DFT results

Sn diffusion within the Σ5 symmetric tilt grain boundary with (310) boundary plane and [001] tilt axis in fcc Rh
functional: DFT-r2SCAN
remark: this method missed its lab check; may depend on the cell's width
barrier to tin migration by an interstitial or interstitialcy mechanism along [1-30]: 0.93 eV

interphase-boundary diffusion of Sn along coincidence-matched Cu(111)/β-Si3N4(0001), 9:1 lattice match, 0° rotation, strains of -0.3% and -0.3% in Si3N4
functional: DFT-r2SCAN
remark: this method missed its lab check; an idealized interface; may depend on the cell's width
barrier to tin migration by an interstitial or interstitialcy mechanism along [-101]: 2.23 eV
barrier to tin migration by an interstitial or interstitialcy mechanism along [1-21]: 2.23 eV